First-principles data

amorphous multicomponent oxide with In, Ga and Zn cations in a mole ratio of 5:1:3, 8 Ga atoms, defect-free, melt-quenched sample 5 by LAK on r²SCAN geometries (remark: such values missed their lab check; a learned potential made the glass) => all-site mean magnitude of C_Q (eQV_zz/h) for ⁷¹Ga 11.2 MHz, ⁷¹Ga QCC C_Q (mean magnitude over the 7 atoms with oxygen coordination number 4) 11.2 MHz
amorphous In-Ga oxide (In:Ga = 2:1), 24 Ga atoms, defect-free, quenched sample 7 by LAK on r²SCAN geometries (remark: such values missed their lab check; a learned potential made the glass) => all-site mean magnitude of C_Q (eQV_zz/h) for ⁷¹Ga 19.5 MHz, ⁷¹Ga QCC C_Q (mean magnitude over the 14 atoms with oxygen coordination number 4) 21.3 MHz, ⁷¹Ga QCC C_Q (mean magnitude over the 10 atoms with oxygen coordination number 5) 16.9 MHz
amorphous multicomponent oxide with In, Ga and Zn cations in a mole ratio of 2:3:1, 36 Ga atoms, defect-free, melt-quenched sample 7 by LAK on r²SCAN geometries (remark: such values missed their lab check; a learned potential made the glass) => all-site mean magnitude of C_Q (eQV_zz/h) for ⁷¹Ga 17.8 MHz, ⁷¹Ga QCC C_Q (mean magnitude over the 28 atoms with oxygen coordination number 4) 16.7 MHz, ⁷¹Ga QCC C_Q (mean magnitude over the 8 atoms with oxygen coordination number 5) 21.5 MHz
amorphous ternary oxide containing indium and gallium in a mole ratio of 1 to 2, undefected by r²SCAN with semicore states (remark: such values missed their lab check; a learned potential made the glass) => gallium-71 mean absolute C_Q (max of 8 quenched samples) 20.4 MHz, 1σ configurational spread of the mean ⁷¹Ga quadrupole coupling magnitude C_Q among 8 quenched configurations 0.9 MHz
amorphous multicomponent oxide with In, Ga and Zn cations in a mole ratio of 3:1:1, 14 Ga atoms, defect-free, melt-quenched sample 6 by r²SCAN with semicore states (remark: such values missed their lab check; a learned potential made the glass) => all-site mean magnitude of C_Q (eQV_zz/h) for ⁷¹Ga 17.2 MHz, ⁷¹Ga QCC C_Q (mean magnitude over the 10 atoms with oxygen coordination number 4) 17.5 MHz, ⁷¹Ga QCC C_Q (mean magnitude over the 4 atoms with oxygen coordination number 5) 16.5 MHz
amorphous multicomponent oxide with In, Ga and Zn cations in a mole ratio of 1:1:4, 12 Ga atoms, defect-free, melt-quenched sample 6 by LAK on r²SCAN geometries (remark: such values missed their lab check; a learned potential made the glass) => all-site mean magnitude of C_Q (eQV_zz/h) for ⁷¹Ga 14.5 MHz, ⁷¹Ga QCC C_Q (mean magnitude over the 9 atoms with oxygen coordination number 4) 14.7 MHz, ⁷¹Ga QCC C_Q (mean magnitude over the 3 atoms with oxygen coordination number 5) 14.0 MHz
amorphous ternary oxide containing indium and gallium in a mole ratio of 3 to 1, undefected by LAK on r²SCAN geometries (remark: such values missed their lab check; a learned potential made the glass) => gallium-71 mean absolute C_Q (max of 8 quenched samples) 18.4 MHz, 1σ configurational spread of the mean ⁷¹Ga quadrupole coupling magnitude C_Q among 8 quenched configurations 1.3 MHz
amorphous multicomponent oxide with In, Ga and Zn cations in a mole ratio of 1:4:1, 48 Ga atoms, defect-free, melt-quenched sample 6 by r²SCAN with semicore states (remark: such values missed their lab check; a learned potential made the glass) => all-site mean magnitude of C_Q (eQV_zz/h) for ⁷¹Ga 17.5 MHz, ⁷¹Ga QCC C_Q (mean magnitude over the 36 atoms with oxygen coordination number 4) 17.8 MHz, ⁷¹Ga QCC C_Q (mean magnitude over the 11 atoms with oxygen coordination number 5) 16.2 MHz